* PtAg3F8 (C222, no. 21): DFT-r2SCAN spin contribution to the total magnetic moment with SOC 0.91 μB per formula unit